Computed values

- tetragonal MnFeHfSn2 (I-4m2, no. 119): HSE06 E_f 0.04 eV/atom
- trigonal Ag2ClI (P3m1, no. 156): LDA me* 0.21 mₑ
- NbAlW2Ru4Co8 (I4mm): PBEsol E_f -0.10 eV/atom
- tetragonal Ta2Cu3 (P4/nmm, no. 129): LDA E_f 0.08 eV/atom
- tetragonal Nb2MoPt (P4/mmm, no. 123): LAK calculated VBM–CBM gap 0.00 eV
- Ga4AlP5 (I-4m2): DD-r²SCANH calculated VBM–CBM gap 2.32 eV
- NaYIn2Br6 (R3): r2SCAN Voigt–Reuss–Hill shear modulus 5.22 GPa, E_Hill 14.10 GPa, C11 26.27 GPa, C12 18.45 GPa, C13 11.22 GPa
- hexagonal ZrAgGa (P-62m, no. 189): N12 E_f -0.28 eV/atom